Simulation summary

Formula, Space group, Method, Energy of formation [eV/atom]
InGaAs2, Pmmn, GGA-PBEsol, 0.02